Si-terminated Mo3Si(110) with one Si atom in the surface plane replaced by Hf by rev-vdW-DF2 → Hf height above the topmost atoms of the clean surface 0.38 Å, off-center displacement of Hf 0.39 Å, nearest-neighbor Hf–Mo distance 2.76 Å, q_Bader(Hf) 0.74 e, largest atomic displacement in the host lattice 0.09 Å
the reaction SiFN(CH3)2* → SiN(CH3)2* + F* on Si-terminated NbSi2(10-12) by RPBE//rev-vdW-DF2 → activation energy from the adsorbed reactant 0.80 eV